Simulation summary

Compound; Space group; Case; Functional; Result; experiment
zinc-blende aluminium nitride; -; -; PET-OMAD-S (machine-learned potential); "G_VRH 114.7 GPa; aggregate Young's modulus Y (VRH) 287.5 GPa; elastic constant C11 282.9 GPa; elastic constant C12 149.6 GPa; elastic constant C44 165.0 GPa; VRH Poisson's ratio 0.253"; "AlN (P63mc): shear modulus = 127 GPa (typical polycrystalline ceramic, density 3.23 g/cm3), Poisson's ratio = 0.24 (ceramic, substrate material); AlN (phase not stated): Young's modulus = 310 GPa (ceramic, liquid-phase sintered)"
hexagonal Na3Sb; P63/mmc; +1% biaxial strain in the (0001) plane; r2SCAN; average electron effective mass 0.12 m_0; -
wurtzite zinc monosulfide; -; -2% uniaxial strain along [0001]; HSE06@PBE; theoretical smallest direct gap 3.541 eV; unstrained ZnS (2H, P63mc): band gap = 3.91 eV (2 K, gap at Gamma)
Al3PSb2; I-4m2; -; PBE; ΔH_f -0.26 eV atom⁻¹; -